Calculated properties

We ran PBEsol on Al3BP3Sb (Pmm2) and found that its volume per atom is 19.8 Å³/atom.